crystal	symmetry	case	functional	result
Si2ON2	Cmc21	As on N's site	HSE06	d_NN(As–Si) at q = -2 2.19 angstrom; As off-site displacement, q = -2 2.25 angstrom
4H-SiC	P63mc	As on C's site, on the 2b site with 4 Si neighbours at a mean 1.88 Å	HSE06	d_NN(As–Si) at q = +1 2.19 angstrom; As off-site displacement, q = +1 0.01 angstrom; d_NN(As–Si) at q = 0 2.20 angstrom; As off-site displacement, q = 0 0.02 angstrom
α-silicon nitride	-	As_i	DD-RSH-CAM	d_NN(As–Si) at q = -3 2.29 angstrom; d_NN(As–Si) at q = -5 2.34 angstrom
α-quartz silicon dioxide	-	As_O	DD-RSH-CAM	d_NN(As–Si) at q = -1 2.16 angstrom; As off-site displacement, q = -1 0.85 angstrom